DFT results

- rhombohedral LaAlO3 [R-3c, No. 167], N_O-N_O pair: HSE06 metastable transition level ε(0/1-) measured from the VBM 2.71 eV, metastable transition level ε(0/1-) measured down from the CBM 2.76 eV, metastable transition level ε(1-/2-) measured from the VBM 2.45 eV, metastable transition level ε(1-/2-) measured down from the CBM 3.01 eV
- monoclinic HfO2 [P21/c], interstitial H next to interstitial O: r²SCAN metastable transition level ε(1+/0) measured from the VBM 1.55 eV, metastable transition level ε(0/1-) measured from the VBM 0.95 eV, metastable transition level ε(2-/3-) measured from the VBM 2.64 eV